Computed values

With SCAN, we obtain for ScGaN2 in P3m1 (biaxially strained by +1.5% in the (11-20) plane) (remark: doubtful) a hole effective mass (harmonic mean over directions) of 2.649 mₑ.